Calculated properties

Nb5V (C2/m) was studied in LDA, where its calculated band gap equals 0.00 eV.
SrZn3 (R-3m) was studied in GGA-PBEsol, where its B0 equals 48 GPa.
A substitutional lead impurity at the germanium site in CaTiGeO5 (C2/c) (substitution level 1/4) was studied in HSE, where its calculated maximum bandgap in the neighbourhood of the Fermi energy equals 3.608 eV and its calculated energy gap between occupied and unoccupied states equals 3.608 eV.
Within GGA-PBEsol, Fe5O8 (C2/m) is found to have a heat of formation of -1.26 eV atom⁻¹.
Within r²SCAN, the (110) surface plane of Ti2NbRh3 (P4/mmm) (8.2 Å thick) is found to have a calculated band gap of 0.00 eV.
P substituting for Sb (site 2 of 4) in Al8As3Sb5 (Pm) (1 in 20) was studied in N12, where its calculated maximum bandgap in the neighbourhood of the Fermi energy equals 0.858 eV and its calculated energy gap between occupied and unoccupied states equals 0.858 eV.
Sr2Mn2OSe2F2 (I4/mmm) was studied in r2SCAN+rVV10, where its maximum spin magnetic moment on a single atom equals 4.130 μ_B.
Within BLYP+D3, NaLi3O4 (C2/m) is found to have a calculated band gap of 2.12 eV.
A neutral yttrium antisite on the platinum site (site 1 of 4) in Y3Pt8Cu (Cm) (36-atom supercell, elemental reference states) was studied in PET-MAD-S 1.6 (machine-learned potential), where its ΔEf equals 0.10 eV.
When bulk Ti0.625Mo0.375 (alloy, bcc, Im-3m) is measured, the band gap is 0 eV (a metal, no gap). The (110) surface plane of Ti5Mo3 (P4/mmm) (11.2 Å thick) was studied in HSE, where its calculated band gap equals 0.00 eV.
Within GGA-PBEsol, a substitutional iridium impurity at the magnesium site in B4 MgSe (substitution level 1/36) is found to have a total magnetization of the cell of 3 μ_B and a maximum spin magnetic moment on a single atom of 1.493 μ_B.
The (100) surface plane of Ni3GeSe4 (I-42m) (10.7 Å thick) was studied in GGA-PBEsol, where its specific surface energy equals 0.61 J/m2.
TiMoN (P4/nmm) was studied in LAK, where its density of states within about 0.4 eV of the Fermi energy equals 0.517 states/eV per atom.
Within SevenNet-l3i5 (machine-learned potential), a neutral gallium vacancy (next to 3 Se and 1 Te) in Cu3Ga3Se2Te4 (Cc) (24-atom supercell, elemental reference states) is found to have a ΔEf of 2.06 eV.
A substitutional platinum impurity at the rhodium site in Rb2K2RhO4 (C2/m) (substitution level 1/4) was studied in r2SCAN0 (remark: doubtful), where its calculated maximum bandgap in the neighbourhood of the Fermi energy equals 2.208 eV.
Within r²SCAN, a neutral Al vacancy in Rh2CoAl4 (P4/mmm) (28-atom cell, from the pure elements) is found to have a ΔEf of 2.49 eV.
The (001) surface plane of Ta2TiO6 (P42/mnm) (17.8 Å thick) was studied in GGA-PBEsol, where its density of states within about 0.2 eV of the Fermi energy equals 0.445 states/eV per atom, its degree of spin polarisation around EF equals 38.02 % and its maximum spin magnetic moment on a single atom equals 0.553 μ_B.
V4AuAsN2 (P-6m2) was studied in r2SCAN+SOC, where its density of states within about 0.2 eV of the Fermi energy equals 0.775 states/eV per atom.
Within r²SCAN, V2Mn3Ru3 (R3m) (remark: doubtful) is found to have a length of lattice vector a of 4.242 Å and a c-axis length of 20.76 Å.
TaTiWMo5 (P42/mmc) was studied in r²SCAN, where its atomic volume equals 15.9 Å3/atom.
The (100) surface of MgPb4Se5 (C2/m) (18.3 Å film) was studied in HSE, where its specific surface energy equals 0.32 J/m2.
A neutral calcium vacancy in CaAu7 (Fm-3m) (supercell size: 32 atoms, chemical potential limit: Au-rich) was studied in HSE (remark: doubtful: it includes the strain energy of another functional's geometry), where its ΔEf equals 0.32 eV.
Within HSE, Pt9InSn2 (P4/mmm) is found to have a density of states within about 0.4 eV of the Fermi energy of 0.373 states/eV per atom.
A substitutional bismuth impurity at the tin site in HfTaSn2S8 (C2/m) (substitution level 1/4) was studied in PET-MAD-S 1.6 (machine-learned potential) (remark: doubtful: it includes the strain energy of another functional's geometry), where its substitutional energy equals 1.46 eV.